| compound | symmetry | system | method | result |
|---|---|---|---|---|
| CuPt-ordered InP$_{0.5}$As$_{0.5}$ | - | +2% biaxial (0001) strain at constant perpendicular cell length | MACE-MPA-0 (machine-learned potential) | strain energy E$_{s}$ 9.597 meV atom⁻¹; average in-plane stress (tensile positive) 2.611 GPa |
| In2GaAlAs4 | Cm | +4.5% shear strain between [100] and [010] | MACE-MPA-0+D3(BJ) (machine-learned potential) | strain energy E$_{s}$ 2.775 meV atom⁻¹; shear stress 0.786 GPa |
| trigonal ordered Cd$_{0.125}$Zn$_{0.875}$S | P3m1 | +5.4% shear deformation between [0001] and [1$\bar{1}$00] | DFT-PBE | strain energy E$_{s}$ 4.806 meV atom⁻¹; shear stress 1.357 GPa |
| monoclinic Ge$_{2}$BiSbTe$_{5}$ | Cm | biaxial ε$_{∥}$ = +3%, (010) plane | DFT-PBE | strain energy E$_{s}$ 8.288 meV atom⁻¹; average in-plane stress (tensile positive) 1.171 GPa |
| orthorhombic TiWAl$_{4}$ | Amm2 | uniaxial [001] strain of +1% | MACE-MPA-0 (machine-learned potential) | strain energy E$_{s}$ 0.587 meV atom⁻¹; σ (uniaxial, tension positive) 1.250 GPa |
| rhombohedral B$_{2}$NP | R3m | biaxial ε$_{∥}$ = +2%, (0001) plane | DFT (LDA) | strain energy E$_{s}$ 11.02 meV atom⁻¹; average in-plane stress (tensile positive) 10.13 GPa |
| orthorhombic NbMoAs$_{2}$ | Pmm2 | +3% biaxial (010) strain at constant perpendicular cell length | PET-OMAD-S (machine-learned potential) | strain energy E$_{s}$ 27.98 meV atom⁻¹; average in-plane stress (tensile positive) 8.541 GPa |
| hexagonal rubidium nickel chloride (RbNiCl$_{3}$) | P6$_{3}$/mmc | biaxial ε$_{∥}$ = -2%, (0001) plane | PET-OMat-S (machine-learned potential) | strain energy E$_{s}$ 2.654 meV atom⁻¹; average in-plane stress (tensile positive) -0.869 GPa |
| monoclinic HfZr$_{2}$SnS$_{8}$ | C2/m | +3% biaxial (001) strain at constant perpendicular cell length | PET-OMAD-S+D3(BJ) (machine-learned potential) | strain energy E$_{s}$ 12.82 meV atom⁻¹; average in-plane stress (tensile positive) 3.047 GPa |
| monoclinic ordered Zr$_{0.5}$Ti$_{0.5}$O$_{2}$ | Cm | uniaxial [010] strain of -1.6% | PET-OMAD-S (machine-learned potential) | strain energy E$_{s}$ 1.890 meV atom⁻¹; σ (uniaxial, tension positive) -2.788 GPa |
| MgZnO2 | Pmc21 | +3% uniaxial strain along [100] | DFT (r2SCAN) | strain energy E$_{s}$ 4.032 meV atom⁻¹; σ (uniaxial, tension positive) 3.623 GPa |
| rhombohedral Ta$_{2}$NbW$_{2}$C$_{5}$ | R$\bar{3}$m | +3% biaxial (0001) strain at constant perpendicular cell length | PET-MAD-S 1.6 (machine-learned potential) | strain energy E$_{s}$ 36.83 meV atom⁻¹; average in-plane stress (tensile positive) 17.66 GPa |
| hexagonal Ti$_{6}$AlSiC$_{4}$ | P$\bar{6}$m2 | biaxial ε$_{∥}$ = +1%, (0001) plane | DFT-PBE | strain energy E$_{s}$ 2.879 meV atom⁻¹; average in-plane stress (tensile positive) 3.816 GPa |
| orthorhombic ZrSnSi$_{2}$O$_{8}$ | Immm | biaxial ε$_{∥}$ = -1.5%, (001) plane | rigid-ion Morse (force field) | strain energy E$_{s}$ 11.09 meV atom⁻¹; average in-plane stress (tensile positive) -11.86 GPa |
| orthorhombic Ag$_{3}$Cu$_{3}$Bi$_{2}$ | Pmm2 | biaxial ε$_{∥}$ = +3%, (001) plane | PET-MAD-S 1.6 (machine-learned potential) | strain energy E$_{s}$ 5.229 meV atom⁻¹; average in-plane stress (tensile positive) 1.446 GPa |
| Li2SrNb2O7 | I4/mmm | +1.5% biaxial strain in the (001) plane | DFT-PBEsol | strain energy E$_{s}$ 5.246 meV atom⁻¹; average in-plane stress (tensile positive) 4.895 GPa |